Simulation summary

## hexagonal Zr4ZnC2Sb (space group P-6m2)
LDA results
density of states within about 0.2 eV of the Fermi energy: 0.576 states/eV per atom

## tetragonal Mg6SnAl (space group P4/mmm), on the lattice of Mg6GaAl
M06-SX results
remark: doubtful: the k-mesh, or the interpolation on it, may be too coarse
density of states within about 0.2 eV of the Fermi energy: 0.306 states/eV per atom